First-principles data

the aqueous cleavage of the Si-F bond of Si(OH)F2-F by water (helped by HF), 3 further explicit waters, etchant at 1 mol/L, an alternative to the lowest path found, associative path; ωB97M-V/C-PCM//B3LYP-D4 (remark: this method missed its lab check); ΔG‡(25 °C, largest rise from reactants or any earlier minimum) 66.7 kJ/mol
aqueous-phase hydrolysis of the Si-O linkage by H₃O⁺ in the Si(OSiH₃)₃-OSiH₃ cluster representing SiO₂, 3 extra explicit H2O, [etchant] = 1 M, associative alternative to the lowest pathway found; ωB97M-V/SMD//B3LYP-D4 (remark: this method missed its lab check; probably too high, as the hydronium must stay beside the bond); ΔG‡(25 °C, largest rise from reactants or any earlier minimum) 100.8 kJ/mol
HF pathway for Si–N cleavage of the SiO_xN_y model cluster Si(OSiH₃)(NH₂)₂-NHSiH₃ in water, 3 extra explicit H2O, [etchant] = 1 M, associative alternative to the lowest pathway found; ωB97M-V/SMD//B3LYP-D4 (remark: this method missed its lab check; ωB97M-V's Si-N barriers are far below those from measured etch rates); ΔG‡(25 °C, largest rise from reactants or any earlier minimum) 76.5 kJ/mol
Si–O bond cleavage by aqueous HF₂⁻ in the low-k organosilicate cluster model Si(CH₃)₃-OSiH₃, 3 additional explicit H₂O, etchant at 1 mol L⁻¹, alternative pathway (direct, no adduct) rather than the lowest found; ωB97M-V/SMD//B3LYP-D4 (remark: this method missed its lab check); ΔG‡(25 °C, largest rise from reactants or any earlier minimum) 86.4 kJ/mol
Si–O bond scission in aqueous Si(OH)₃-OSi(OH)₃, a molecular model of SiO₂, by H2O with the aid of H₃PO₄, microsolvated by 3 extra waters, 1 mol/L etchant, associative route; LC-ωPBE-D3(BJ)/SMD//B3LYP-D4 (remark: this method missed its lab check; a lower path may exist); ΔG‡(25 °C, largest rise from reactants or any earlier minimum) 90.0 kJ/mol; log10(k_Eyring/s⁻¹) per bond at 25 °C with 1 mol/L etchant -3.0
aqueous Si-O scission with F⁻ as the etching species (Si(OSiH₃)₂(OH)-OSiH₃ cluster for SiO₂), microsolvated by 3 extra waters, 1 mol/L etchant, associative route; ωB97M-V/C-PCM//B3LYP-D4 (remark: this method missed its lab check); ΔG‡(25 °C, largest rise from reactants or any earlier minimum) 66.9 kJ/mol; log10(k_Eyring/s⁻¹) per bond at 25 °C with 1 mol/L etchant 1.1
H₂SO₄-induced splitting of Ti(OH)₃-OTi(OH)₃ (TiO₂ model cluster) at its Ti–O bond under aqueous conditions, 3 extra explicit H2O, [preassociated etchant] = 1 M, via initial coordination of the entering group to the metal; ωB97M-V/SMD//B3LYP-D4 (remark: this method missed its lab check; a lower path may exist; the metal has fewer neighbors than in many solids, so may react far more easily than its film; the metal may hold too few waters; ωB97M-V's barriers on metals are below measured ones; forms with a further bridge, which can be much lower, were left out); ΔG‡(25 °C, largest rise from reactants or any earlier minimum) 44.3 kJ/mol; per-bond log10 TST rate (rate in s⁻¹) for 1 M preassociated etchant at T = 25 °C 5.0
neutral aqueous hydrolysis of TaO(OH)₂–OTaO(OH)₂ (a cluster mimicking Ta₂O₅) at the Ta–O bond, model with 3 extra explicit waters, bond hydrolysis in pure water; r2SCAN-D4/SMD//B3LYP-D4 (remark: this method missed its lab check; the metal has fewer neighbors than in many solids, so may react far more easily than its film; the metal may hold too few waters; ωB97M-V's barriers on metals are below measured ones; forms with a further bridge, which can be much lower, were left out); ΔG‡(25 °C, largest rise from reactants or any earlier minimum) 63.4 kJ/mol; log10 of the Eyring rate constant per bond (s⁻¹) in pure water at 25 °C 1.7
acidic hydrolysis of SiH₃-F with H₃O⁺ in aqueous solution (Si–F bond scission), microsolvated by 3 extra waters, 1 mol/L etchant, associative route; r2SCAN-D4/SMD//B3LYP-D4 (remark: this method missed its lab check; probably too high, as the hydronium must stay beside the bond); ΔG‡(25 °C, largest rise from reactants or any earlier minimum) 69.7 kJ/mol; log10(k_Eyring/s⁻¹) per bond at 25 °C with 1 mol/L etchant 0.6
wet-etch step in which aqueous HF₂⁻ breaks the Ge-O bond of the GeO₂ cluster model GeCl₂(OH)-OGeH₃, microsolvated by 3 extra waters, 1 mol/L etchant, associative route; PBE0-D3(BJ)/SMD//B3LYP-D4 (remark: this method missed its lab check); ΔG‡(25 °C, largest rise from reactants or any earlier minimum) 40.3 kJ/mol; log10(k_Eyring/s⁻¹) per bond at 25 °C with 1 mol/L etchant 5.7
aqueous-phase Si–N bond cleavage by H2O, aided by F⁻, in the SiN_x model cluster SiF₃-N(SiH₃)₂, microsolvated by 3 extra waters, 1 mol/L etchant, associative route; ωB97M-V/SMD//B3LYP-D4 (remark: this method missed its lab check; ωB97M-V's Si-N barriers are far below those from measured etch rates); ΔG‡ at 25 °C (maximum rise in G from the reactants or any prior on- or off-path minimum) 67.9 kJ/mol; log10(k_Eyring/s⁻¹) per bond at 25 °C with 1 mol/L etchant 0.9
the aqueous cleavage of the Si-Ge bond of Si(GeH3)3-GeH3 (a cluster model of SiGe) by water, 3 further explicit waters, in pure water, an alternative to the lowest path found, associative path; LC-ωPBE-D3(BJ)/SMD//B3LYP-D4 (remark: this method missed its lab check; ωB97M-V's barriers for Ge and SiGe are far above those from measured etch rates); ΔG‡(25 °C, largest rise from reactants or any earlier minimum) 158.2 kJ/mol
reaction Si(OH)₃-SiH₃ + HF (Si-Si cleavage, aqueous, Si cluster model), microsolvated by 4 extra waters, 1 mol/L etchant, associative route; ωB97M-V/SMD//B3LYP-D4 (remark: this method missed its lab check); ΔG‡(25 °C, largest rise from reactants or any earlier minimum) 66.0 kJ/mol; log10(k_Eyring/s⁻¹) per bond at 25 °C with 1 mol/L etchant 1.2; Eyring log(k2/M⁻¹ s⁻¹) per bond at 25 °C and infinite dilution 1.2
the aqueous cleavage of the Si-F bond of Si(SiH3)3-F (a cluster model of silicon after a halogen's etch) by water (helped by F⁻), 3 further explicit waters, etchant at 1 mol/L, associative path; ωB97M-V/C-PCM//B3LYP-D4 (remark: this method missed its lab check); ΔG‡ at 25 °C (maximum rise in G from the reactants or any prior on- or off-path minimum) 48.3 kJ/mol; log10(k_Eyring/s⁻¹) per bond at 25 °C with 1 mol/L etchant 4.3
Si–N bond scission in aqueous Si(NH₂)₃-NHSi(CH₃)₃, a molecular model of SiCN, by H2O with the aid of H₃PO₄, 3 additional explicit water molecules, 1 M etchant, associative mechanism, second alternative to the lowest pathway found; LC-ωPBE-D3(BJ)/SMD//B3LYP-D4 (remark: this method missed its lab check; ωB97M-V's Si-N barriers are far below those from measured etch rates); ΔG‡(25 °C, largest rise from reactants or any earlier minimum) 99.5 kJ/mol
aqueous cleavage of the Si-C bond of SiF-CH2 at a corner of the cage Si4(CH2)6, whose other corners bear H (a cluster model of SiC) by HF, microsolvated by 3 extra waters, 1 mol/L etchant, associative route; PBE0-D3(BJ)/SMD//B3LYP-D4 (remark: this method missed its lab check); ΔG‡(25 °C, largest rise from reactants or any earlier minimum) 174.4 kJ/mol; log10(k_Eyring/s⁻¹) per bond at 25 °C with 1 mol/L etchant -17.8
the aqueous cleavage of the Ga-P bond of Ga(OH)2(H2O)-PH2 (a cluster model of GaP) by OH⁻, 4 further explicit waters, etchant at 1 mol/L, an alternative to the lowest path found, hydrolysis; PBE0-D3(BJ)/SMD//B3LYP-D4 (remark: this method missed its lab check; the metal has fewer neighbors than in many solids, so may react far more easily than its film; the metal may hold too few waters; ωB97M-V's barriers on metals are below measured ones); ΔG‡(25 °C, largest rise from reactants or any earlier minimum) 100.6 kJ/mol
Hf–O bond cleavage in Hf(OH)₃-OHf(OH)₃ (HfO₂ cluster model) by HF₂⁻ and NH₄⁺ in aqueous solution, 3 extra explicit H2O, [preassociated etchant] = 1 M, via initial coordination of the entering group to the metal; LC-ωPBE-D3(BJ)/SMD//B3LYP-D4 (remark: this method missed its lab check; the metal has fewer neighbors than in many solids, so may react far more easily than its film; the metal may hold too few waters; ωB97M-V's barriers on metals are below measured ones; forms with a further bridge, which can be much lower, were left out); ΔG‡ at 25 °C (maximum rise in G from the reactants or any prior on- or off-path minimum) 83.3 kJ/mol; per-bond log10 TST rate (rate in s⁻¹) for 1 M preassociated etchant at T = 25 °C -1.8
the aqueous cleavage of the Si-Si bond of SiH(GeH3)(SiH3)-SiH3 (a cluster model of SiGe) by F⁻, 3 further explicit waters, etchant at 1 mol/L, an alternative to the lowest path found, associative path; r2SCAN-D4/SMD//B3LYP-D4 (remark: this method missed its lab check); ΔG‡(25 °C, largest rise from reactants or any earlier minimum) 121.0 kJ/mol
oxidation of the Si-Si bond in the silicon cluster model Si(SiH₃)₂(OH)-SiH₃ by HOCl in aqueous solution, 3 additional explicit waters, etchant concentration 1 mol L⁻¹, via a stepwise oxidation mechanism, not the lowest route located; ωB97M-V/SMD//B3LYP-D4 (remark: this method missed its lab check); ΔG‡(25 °C, largest rise from reactants or any earlier minimum) 82.8 kJ/mol
the aqueous oxidation of the Si-H bond of Si(GeH3)3-H (a cluster model of SiGe) by peracetic acid, 3 further explicit waters, etchant at 1 mol/L, one-step oxidation; PBE0-D3(BJ)/SMD//B3LYP-D4 (remark: this method missed its lab check; B3LYP-D4 and ωB97M-V disagree, so the saddle may be misplaced); ΔG‡(25 °C, largest rise from reactants or any earlier minimum) 107.7 kJ/mol; log10(k_Eyring/s⁻¹) per bond at 25 °C with 1 mol/L etchant -6.1
oxidative attack of aqueous HO₂⁻ on the Ge–Si bond of the Ge(SiH₃)(OH)₂–SiH₃ cluster model of SiGe, 1 further explicit water, etchant at 1 mol/L, multistep oxidation; DLPNO-CCSD(T)/CBS//B3LYP-D4 plus ωB97M-V/SMD solvation (remark: this method missed its lab check; with so few waters the separated reactants lie too high, so the etchant seems too reactive; ωB97M-V's barriers for Ge and SiGe are far above those from measured etch rates); ΔG‡(25 °C, largest rise from reactants or any earlier minimum) 32.5 kJ/mol; log10(k_Eyring/s⁻¹) per bond at 25 °C with 1 mol/L etchant 7.1
Si-H bond cleavage in Si(GeH₃)₂(OH)-H (SiGe cluster model) by aqueous HF, microsolvated by 3 extra waters, 1 mol/L etchant, associative route; ωB97M-V/SMD//B3LYP-D4 (remark: this method missed its lab check); ΔG‡(25 °C, largest rise from reactants or any earlier minimum) 69.7 kJ/mol; log10(k_Eyring/s⁻¹) per bond at 25 °C with 1 mol/L etchant 0.6; Eyring log(k2/M⁻¹ s⁻¹) per bond at 25 °C and infinite dilution 0.6
aqueous cleavage of the Si-N bond of Si(SiH3)(NH2)2-NHSiH3 (a cluster model of silicon-rich nitride) by HF with H3O⁺, explicit solvation by 3 extra waters, 1 molar etchant in preassociated form, associative channel, distinct from the lowest channel identified; ωB97M-V/C-PCM//B3LYP-D4 (remark: this method missed its lab check; ωB97M-V's Si-N barriers are far below those from measured etch rates); ΔG‡(25 °C, largest rise from reactants or any earlier minimum) 42.3 kJ/mol
wet-etch step in which aqueous HF₂⁻ breaks the Ga-O bond of the Ga₂O₃ cluster model GaF₂(H₂O)-OGa(OH)₂(H₂O), 3 additional explicit H₂O, etchant at 1 mol L⁻¹, path starting with binding of the new group at the metal center; r2SCAN-D4/SMD//B3LYP-D4 (remark: this method missed its lab check; the metal has fewer neighbors than in many solids, so may react far more easily than its film; the metal may hold too few waters; ωB97M-V's barriers on metals are below measured ones; forms with a further bridge, which can be much lower, were left out); ΔG‡(25 °C, largest rise from reactants or any earlier minimum) 31.3 kJ/mol; log10(k_Eyring/s⁻¹) per bond at 25 °C with 1 mol/L etchant 7.3
silicon nitride wet-etch step in which H2O cleaves the Si-N bond of the model cluster Si(NHSiH₃)F₂-NHSiH₃ in aqueous solution, associative reaction in pure water with 3 more waters included explicitly; PBE0-D3(BJ)/SMD//B3LYP-D4 (remark: this method missed its lab check; ωB97M-V's Si-N barriers are far below those from measured etch rates); ΔG‡(25 °C, largest rise from reactants or any earlier minimum) 37.9 kJ/mol; log10 of the Eyring rate constant per bond (s⁻¹) in pure water at 25 °C 6.2
breaking of the Si–O bond in the SiO₂ model compound Si(OH)₃-OSi(OH)₃ by ethanoic acid under aqueous conditions, microsolvated by 3 extra waters, 1 mol/L etchant, associative route; ωB97M-V/SMD//B3LYP-D4 (remark: this method missed its lab check); ΔG‡(25 °C, largest rise from reactants or any earlier minimum) 72.8 kJ/mol; log10(k_Eyring/s⁻¹) per bond at 25 °C with 1 mol/L etchant 0.0; Eyring log(k2/M⁻¹ s⁻¹) per bond at 25 °C and infinite dilution 0.0
Ge–O bond-breaking reaction in acid hydrolysis of SiGe oxide with H₃O⁺(aq), modeled by the Ge(OH)₃-OSiH₃ cluster, microsolvated by 3 extra waters, 1 mol/L etchant, associative route; PBE0-D3(BJ)/SMD//B3LYP-D4 (remark: this method missed its lab check; probably too high, as the hydronium must stay beside the bond); ΔG‡(25 °C, largest rise from reactants or any earlier minimum) 60.0 kJ/mol; log10(k_Eyring/s⁻¹) per bond at 25 °C with 1 mol/L etchant 2.3
the aqueous cleavage of the Si-N bond of Si(NH2)3-NHSiF3 (a cluster model of silicon nitride) by H3PO4, 3 further explicit waters, etchant at 1 mol/L, associative path; ωB97M-V/C-PCM//B3LYP-D4 (remark: this method missed its lab check; probably overstates the barrier, as another protonated group would leave first; ωB97M-V's Si-N barriers are far below those from measured etch rates); ΔG‡ at 25 °C (maximum rise in G from the reactants or any prior on- or off-path minimum) 140.7 kJ/mol; log10(k_Eyring/s⁻¹) per bond at 25 °C with 1 mol/L etchant -11.9
aqueous cleavage of the Si-O bond of SiF-O at a corner of the cage Si4O6, whose other corners bear H (a cluster model of SiO2) by acid hydrolysis with H3O⁺, 3 extra explicit H2O, [etchant] = 1 M, associative alternative to the lowest pathway found; LC-ωPBE-D3(BJ)/SMD//B3LYP-D4 (remark: this method missed its lab check; probably too high, as the hydronium must stay beside the bond); ΔG‡(25 °C, largest rise from reactants or any earlier minimum) 61.3 kJ/mol
Si-O bond scission in Si(CH₃)₃-OSiH₃ (low-k SiCOH cluster model) by aqueous HF₂⁻ in the presence of NH₄⁺, direct mechanism with no adduct intermediate, 3 additional explicit waters, preformed etchant complex at 1 mol/L; ωB97M-V/C-PCM//B3LYP-D4 (remark: this method missed its lab check); ΔG‡(25 °C, largest rise from reactants or any earlier minimum) 87.7 kJ/mol; per-bond log10 TST rate (rate in s⁻¹) for 1 M preassociated etchant at T = 25 °C -2.6
aqueous cleavage of the Si-O bond of Si(CH3)3-OSi(OH)3 (a cluster model of a silylated oxide or low-k film) by HF, microsolvated by 3 extra waters, 1 mol/L etchant, associative route; DLPNO-CCSD(T)/CBS//B3LYP-D4 plus ωB97M-V/SMD solvation (remark: this method missed its lab check); ΔG‡(25 °C, largest rise from reactants or any earlier minimum) 126.6 kJ/mol; log10(k_Eyring/s⁻¹) per bond at 25 °C with 1 mol/L etchant -9.4